orthorhombic PdMn3 (No. 71), (111) face by r2SCAN => electron work function 4.46 eV
rhombohedral Al2C3N6 (No. 167) by r2SCAN => shear modulus G 58 GPa, Young's modulus (Y) 149 GPa
cubic Al12Mn (No. 204), (110) face by r2SCAN => surface energy σ 1.28 J m⁻²
orthorhombic TiBN2 (No. 29) by r2SCAN => mass density 4.62 g/cm^3, E_compound − E_competing phases 111 meV atom⁻¹, crystal binding energy relative to isolated atoms 6.66 eV/atom, Fermi-level density of states 0.22 per eV per atom
cubic CoFeV2 (No. 225) by r2SCAN+rVV10 => V/N 11.9 Å³/atom
monoclinic ZrRhMnO5 (No. 14) by r2SCAN+U (remark: the magnetic order is undecided) => maximum atomic magnetic moment μ_max 3.43 μB, spontaneous magnetization 0.00 T, energetic preference for ferromagnetism over the lowest-lying alternative ordering -2 meV per magnetic atom
orthorhombic FeLaGeSi (No. 63) by r2SCAN (remark: the magnetic order is undecided) => maximum atomic magnetic moment μ_max 2.86 μB, spontaneous magnetization 0.00 T, magnitude of the spin polarization at the Fermi level 0.00 %, energetic preference for ferromagnetism over the lowest-lying alternative ordering -1 meV per magnetic atom
hexagonal Mn3Hf2Si (No. 194), (11-20) face by r2SCAN => electron work function 3.90 eV
rhombohedral BaTiB2O6 (No. 148) by r2SCAN+rVV10 => total magnetic moment per atom 0.00 μ_B/atom
monoclinic NbLaF7 (No. 14) by r2SCAN+rVV10 => calculated minimum direct band gap 2.83 eV
orthorhombic VSr3O5 (No. 62) by r2SCAN+U => calculated E_gap 1.60 eV
orthorhombic MnLaN2 (No. 59) by r2SCAN => V/N 13.4 Å³/atom
orthorhombic Sc2Cd2O5 (No. 74) by r2SCAN => mass density 5.57 g/cm^3, E_compound − E_competing phases 39 meV atom⁻¹, crystal binding energy relative to isolated atoms 5.37 eV/atom
rhombohedral Al2Co2S5 (No. 160) by r2SCAN+rVV10 => maximum atomic magnetic moment μ_max 2.35 μB, spontaneous magnetization 0.00 T, energetic preference for ferromagnetism over the lowest-lying alternative ordering -130 meV per magnetic atom
triclinic SbS2F6 (No. 2) by r2SCAN+rVV10 => mass density 3.70 g/cm^3, E_compound − E_competing phases -4 meV atom⁻¹, crystal binding energy relative to isolated atoms 3.47 eV/atom
monoclinic Li4O3 (No. 12) by r2SCAN => formation enthalpy -1.66 eV/atom